DFT results

NiPt8 (No. 139), (100) face, thickness t = 8.2 Å; r2SCAN (remark: doubtful); total magnetic moment per atom 0.40 μ_B/atom